Calculated properties

HSE06//r²SCAN+rVV10 predicts that the hydroxylated (0001) surface of α-quartz SiO<sub>2</sub>, initially with 9.7 geminal silanol groups nm⁻², after adsorbing 2.8 HCl nm⁻² (1.44 nm^2 surface supercell) has a shift of the vacuum level from the unmodified surface, relative to the potential deep in the slab of 0.48 eV.
rev-vdW-DF2//r²SCAN+rVV10 gives hydroxylated monoclinic HfO<sub>2</sub>(-111) at 2.3 terminal and 2.3 bridging OH per 100 Å², after adsorbing 3.1 HCl per 100 Å² (1.31 nm^2 surface supercell) (remark: a rebuilt layer, which a real surface needn't reach) a shift of the vacuum level from the unmodified surface, relative to the potential deep in the slab of 0.51 eV.
rev-vdW-DF2//r²SCAN+rVV10 predicts that I-exchanged Si(111):H (one H per top Si atom) with 0.9 H per nm² converted to I (1.15 nm^2 surface supercell) (remark: r2SCAN+rVV10 missed its lab check on level shifts) has a shift of the vacuum level from the unmodified surface, relative to the potential deep in the slab of 0.16 eV.
RPBE//r²SCAN+rVV10 predicts that the initially bare amorphous Al<sub>2</sub>O<sub>3</sub> surface at an adsorbed HF coverage of 2.7 nm⁻² (1.11 nm^2 surface supercell) (remark: a rebuilt layer, which a real surface needn't reach; one patch of a glass that a learned potential made) has a shift of the vacuum level from the unmodified surface, relative to the potential deep in the slab of 0.64 eV.
HSE06//r²SCAN+rVV10 gives AlN(10-10), with one NH2 on each top Al and one H on each top N, after adsorbing 4.3 HF per nm² (0.93 nm^2 surface supercell) a shift of the vacuum level from the unmodified surface, relative to the potential deep in the slab of -0.30 eV.
RPBE//r²SCAN+rVV10 gives (111)-oriented bixbyite In<sub>2</sub>O<sub>3</sub> with 1.7 oxygen atoms per nm² of its clean surface exchanged for chlorine at 2 Cl per O (1.78 nm^2 surface supercell) a shift of the vacuum level from the unmodified surface, relative to the potential deep in the slab of 0.64 eV.
RPBE//r²SCAN+rVV10 predicts that initially bare β-Si3N4(10-10), after adsorbing 13.6 Cl per nm² (1.32 nm² cell) (remark: a rebuilt layer, which a real surface needn't reach) has a shift of the vacuum level from the unmodified surface, relative to the potential deep in the slab of 0.23 eV.
rev-vdW-DF2//r²SCAN+rVV10 predicts that initially clean Ge(100)-p(2×2) with buckled dimers after adsorption of 6.3 Cl atoms per nm² (1.28 nm^2 surface supercell) (remark: r2SCAN+rVV10 missed its lab check on level shifts) has a shift of the vacuum level from the unmodified surface, relative to the potential deep in the slab of 1.42 eV.